{"formula": "beta-Ga2O3", "sg": "C2/m", "case": "Ti on Ga's site next to interstitial H, charge +1, spin 1/2, on the Ga site with 6 O at a mean 2.00 Å, about C1 symmetry", "xc": "DD-PBE0 on HSE06 geometries", "net spin on all the Ga atoms [electrons]": 0.02, "net spin on all the H atoms [electrons]": 0.00, "net spin on all the O atoms [electrons]": 0.07, "net spin on all the Ti atoms [electrons]": 0.91}
{"formula": "bixbyite indium oxide", "case": "(Ga_In–N_O) defect complex, spin-1 defect with charge +3, at the indium site surrounded by 6 oxygen atoms at an average of 2.19 Å, symmetry close to C1", "xc": "DD-PBE0 on HSE06 geometries", "remark": "the ground state is unsure", "net spin on all the Ga atoms [electrons]": 0.04, "net spin on all the In atoms [electrons]": 0.03, "net spin on all the N atoms [electrons]": 1.16, "net spin on all the O atoms [electrons]": 0.77}
{"formula": "GaN (gallium nitride)", "case": "Rh_i, charge state +2, total spin 1/2, point group approx. Cs", "xc": "r2SCAN on HSE06 geometries", "net spin on all the Ga atoms [electrons]": 0.05, "net spin on all the N atoms [electrons]": 0.30, "net spin on all the Rh atoms [electrons]": 0.65}